With PBEsol+DMFT, we obtain for MoV5 (space group Cmmm) a maximum long-time d-shell magnetic moment in the paramagnetic phase of 0.318 μB, a largest instantaneous d-electron local moment of 1.912 μB and a QP mass enhancement of 1.293. With DFT (LDA), we obtain for AgNiGaAl (space group P4mm) a mean density of states in a window of roughly ±0.2 eV centred on EF of 0.256 states/eV per atom and a ⟨vF⟩ of 8.640 10⁵ m/s. With DFT-r2SCAN, we obtain for Mg4SSe2Te (space group P-4m2) (ε_[110] = +0.8%, uniaxial) a wavenumber of the lowest-lying optical phonon at the Brillouin zone centre (negative if imaginary) of 54.65 cm-1, a direction-averaged optical dielectric constant of 4.378 and a long-wavelength index of refraction (isotropic average) of 2.092. Calculations on Hg3SSeTe (space group Cm) (lattice parameters set to Cd3SSeTe values) with DFT-PBEsol (remark: without LO-TO splitting) yield a top zone-centre optical mode of 255 cm-1. With MACE-MPA-0 (machine-learned potential), we obtain for Zr6PtPd (space group Pm-3) a bulk elastic modulus of 132 GPa. With optB88-vdW, we obtain for NaYIn2Cl6 (space group R3) a mean atomic volume of 28.2 Å³/atom. Calculations on Li2AgBiS4 (space group I-42m) with optPBE-vdW yield an E_f of -0.64 eV/atom. Calculations on HfTiGe (space group Ima2) with DFT-HSE06 yield a bulk elastic modulus of 142 GPa. Calculations on Nb2Zn (space group I4/mcm) with BEEF-vdW yield a mean density of states in a window of roughly ±0.2 eV centred on EF of 0.847 states/eV per atom. Calculations on Al2S3 (aluminum sulfide) (space group C2/m) (-3% biaxial (001) strain at constant perpendicular cell length) with MACE-MPA-0+D3(BJ) (machine-learned potential) yield a strain-induced change in total energy of 17.55 meV per atom and an average in-plane normal stress (+ tensile, − compressive) of -4.581 GPa. Calculations on CdSbO2F (space group P21/m) (ε_biax = -0.5% in the (100) plane) with rVV10 (remark: without LO-TO splitting) yield a top zone-centre optical mode of 619 cm-1. Calculations on RbNa2BN2 (space group I4/mmm) with PET-MAD-S 1.6 (machine-learned potential) (remark: without LO-TO splitting) yield a top zone-centre optical mode of 1653 cm-1. Calculations on Cu2Sb-type manganese aluminum germanide (space group P4/nmm) (ε_biax = +1% in the (110) plane) with HSE12 (remark: doubtful) yield a strain-induced change in total energy of 1.901 meV per atom and an average in-plane normal stress (+ tensile, − compressive) of 1.711 GPa. Calculations on In3Al2As5 (space group R3m) with DFT-PBEsol yield an E_f of -0.27 eV/atom. With DFT-r2SCAN, we obtain for GaAl3BP5 (space group R3m) (remark: doubtful) a direction-averaged optical dielectric constant of 8.402 and a long-wavelength index of refraction (isotropic average) of 2.899. Calculations on Cd4Hg2Se4TeS (space group Cm) with r²SCAN+rVV10 yield a mean atomic volume of 28.9 Å³/atom.